* bare Si(100), with buckled dimers (p(2×2)), etch step CH2F2(g) → CH2F (on 1 Si) + F (on 1 Si) (CH2F2 breaking its C-F bond), 1.18 nm² cell: RPBE//r²SCAN+rVV10 (remark: not checked against measurements) adsorption energy ΔE<sub>ads</sub> of the unreacted species (more negative = more strongly bound) 0.21 eV, reaction energy ΔE<sub>r</sub> (product relative to isolated reactants) -2.46 eV, ΔE<sub>rxn</sub> (separated reactants → product, best site found) -2.42 eV
* bare (0001) face of low quartz (SiO<sub>2</sub>) terminated by siloxane groups, reaction H2O → OH* + H* (dissociative adsorption), periodic cell with a 1.44 nm² cross section: HSE06-D3(BJ)//r²SCAN+rVV10 (remark: not checked against measurements) binding energy of the reactant to the surface (negative if bound) -0.18 eV, reaction energy (from the separated reactants to the product, at the best site found) 1.57 eV